According to PET-OMat-S (machine-learned potential), Ga2Sn4BiAs [Aem2] has a formation energy of 0.02 eV/atom. At the r²SCAN level, Zr4CrCN4 [Imm2] (remark: doubtful: it includes the strain energy of another functional's geometry) shows a formation energy of -1.55 eV/atom. At the GGA-PBEsol level, Na2ZrTeO6 [R-3] shows a formation energy of -2.14 eV/atom. At the HSE level, In4Ga2P3As3 [P-4m2] (remark: doubtful: it includes the strain energy of another functional's geometry) shows a formation energy of -0.37 eV/atom. At the SCAN level, ZrCoGe2 [P4/nmm] shows a formation energy of -0.60 eV/atom. According to GGA-PBEsol, Pb2CuO2Cl2 [I4/mmm] (remark: doubtful: it includes the strain energy of another functional's geometry) has a formation energy of -1.00 eV/atom. At the r²SCAN level, Mn2Pt3 [I4/mmm] (remark: not the ground state) shows a formation energy of -0.58 eV/atom. At the HSE level, UIr2Si2 [P4/nmm] (remark: not the ground state; doubtful: it includes the strain energy of another functional's geometry) shows a formation energy of -1.17 eV/atom. At the HSE level, CoAgCu6 [Pmm2] shows a formation energy of 0.10 eV/atom. According to rSCAN, NbSi [Amm2] (remark: doubtful: it includes the strain energy of another functional's geometry) has a formation energy of -0.35 eV/atom. At the GGA-PBEsol level, Ti2TaW5 [P4_2/mmc] shows a formation energy of -0.03 eV/atom. At the WC level, Zn4STe3 [P3m1] (remark: doubtful: it includes the strain energy of another functional's geometry) shows a formation energy of -0.45 eV/atom. At the PET-OMAD-S (machine-learned potential) level, Hg2Zn2STe3 [R3m] shows a formation energy of -0.25 eV/atom. According to PET-OMAD-S (machine-learned potential), SrBa3Au4 [P3m1] has a formation energy of -0.55 eV/atom. At the AM05 level, NaCrHfTe4 [Cm] (remark: doubtful: it includes the strain energy of another functional's geometry) shows a formation energy of -0.55 eV/atom. At the SCAN level, InAl4As4Sb [I-4m2] shows a formation energy of -0.44 eV/atom. According to GAM, SnAt2 [P63mc] (remark: doubtful: it includes the strain energy of another functional's geometry) has a formation energy of -0.64 eV/atom. At the r2SCAN+rVV10+SOC level, ZrNb3C2P2 [P3m1] shows a formation energy of -1.04 eV/atom. At the r²SCAN level, Mn7InN2 [P4/mmm] (remark: doubtful: it includes the strain energy of another functional's geometry) shows a formation energy of -0.06 eV/atom. At the r2SCAN+rVV10 level, SbCr2AlO6 [R3] shows a formation energy of -2.24 eV/atom. According to DFT-LDA, RuPt4Ni3 [I4/mmm] (remark: doubtful: it includes the strain energy of another functional's geometry) has a formation energy of 0.00 eV/atom. According to DFT-LDA, Mg2SnS4 [Cmc2_1] (remark: doubtful: it includes the strain energy of another functional's geometry) has a formation energy of -1.06 eV/atom. According to r²SCAN, MnGaGe [P4/nmm] (ferromagnetic order) has a formation energy of -0.12 eV/atom. At the optB88-vdW level, Tl2InBi3 [P4/mmm] shows a formation energy of 0.06 eV/atom.